First-principles data

Compound, Case, Functional, Remark, Core-level As 3d5/2 binding-energy shift (relative to the substrate's own line) [eV]
bare In0.5Ga0.5As(110), "surface As atom (bonded to 2 Ga and In, and to F of the adsorbate; 0.7 Å below the adsorbate-free surface's top heavy atom) beside reacted SF6 (split into F3S (with no bond to the surface), F (on In), F (on As) and F (on Ga)), coverage 0.69 per nm²", HSE06 ΔSCF on r2SCAN+rVV10 geometries, "its lab check passed, but had no case like this; the alloy is an ordered stand-in; other products may be lower", 1.43